First-principles data

ScMg2Cu (Cmcm) was studied in r2SCAN, where its reflectance (450 nm) equals 56 %, its reflectance (550 nm) equals 69 %, its reflectance (633 nm) equals 71 % and its reflectance (650 nm) equals 70 %. IrMnTi2 (Fm-3m, No. 225) was studied in r2SCAN, where its reflectance (450 nm) equals 65 %, its reflectance (550 nm) equals 64 %, its reflectance (633 nm) equals 61 % and its reflectance (650 nm) equals 61 %. AlY3 (Immm, No. 71) was studied in r2SCAN, where its reflectance (450 nm) equals 55 %, its reflectance (550 nm) equals 54 %, its reflectance (633 nm) equals 52 % and its reflectance (650 nm) equals 52 %. Within r2SCAN, Zn2YGe (P4/mmm, No. 123) is found to have a reflectance (450 nm) of 68 %, a reflectance (550 nm) of 68 %, a reflectance (633 nm) of 69 % and a reflectance (650 nm) of 69 %. Within r2SCAN, LaPdCd2 (Cmcm) is found to have a reflectance (450 nm) of 53 %, a reflectance (550 nm) of 59 %, a reflectance (633 nm) of 55 % and a reflectance (650 nm) of 53 %. Within r2SCAN, Ga3CuY (I-4m2, No. 119) is found to have a reflectance (450 nm) of 52 %, a reflectance (550 nm) of 52 %, a reflectance (633 nm) of 54 % and a reflectance (650 nm) of 55 %. AlGa4In (C2/m, No. 12) was studied in r2SCAN, where its reflectance (450 nm) equals 87 %, its reflectance (550 nm) equals 86 %, its reflectance (633 nm) equals 84 % and its reflectance (650 nm) equals 84 %. AuAgSr2 (Amm2, No. 38) was studied in r2SCAN, where its reflectance (450 nm) equals 52 %, its reflectance (550 nm) equals 50 %, its reflectance (633 nm) equals 57 % and its reflectance (650 nm) equals 56 %. Within r2SCAN, Zn2Pt3Rh3 (Pmmm, No. 47) is found to have a reflectance (450 nm) of 63 %, a reflectance (550 nm) of 75 %, a reflectance (633 nm) of 78 % and a reflectance (650 nm) of 78 %. Sc4AsTe2Se (P2/m) was studied in r2SCAN, where its reflectance (450 nm) equals 26 %, its reflectance (550 nm) equals 27 %, its reflectance (633 nm) equals 30 % and its reflectance (650 nm) equals 30 %. Within r2SCAN, Sr3Si5 (Fdd2, No. 43) is found to have a reflectance (450 nm) of 38 %, a reflectance (550 nm) of 41 %, a reflectance (633 nm) of 40 % and a reflectance (650 nm) of 40 %. Within r2SCAN, Y6SiAs2S3 (C2/m, No. 12) is found to have a reflectance (450 nm) of 28 %, a reflectance (550 nm) of 26 %, a reflectance (633 nm) of 27 % and a reflectance (650 nm) of 27 %. InRhBa2N (P4/mmm, No. 123) was studied in r2SCAN+rVV10, where its reflectance (450 nm) equals 48 %, its reflectance (550 nm) equals 51 %, its reflectance (633 nm) equals 55 % and its reflectance (650 nm) equals 55 %. Within r2SCAN, Zn2CuZr (F-43m, No. 216) is found to have a reflectance (450 nm) of 42 %, a reflectance (550 nm) of 45 %, a reflectance (633 nm) of 53 % and a reflectance (650 nm) of 54 %. Al2Pd2Ba (I4/mmm, No. 139) was studied in r2SCAN, where its reflectance (450 nm) equals 60 %, its reflectance (550 nm) equals 73 %, its reflectance (633 nm) equals 75 % and its reflectance (650 nm) equals 75 %. Pd6HfTe (P4/mmm, No. 123) was studied in r2SCAN, where its reflectance (450 nm) equals 52 %, its reflectance (550 nm) equals 51 %, its reflectance (633 nm) equals 49 % and its reflectance (650 nm) equals 48 %.